DFT results

Within PBE, monoclinic NaLiCO3 (space group C2/m) (remark: doubtful: the cell and its end members may not have kept one structure) is found to have an energy of mixing ΔE_mix (reference states: Na2CO3 and Li2CO3, both in space group C2/m) of 50.03 meV per atom.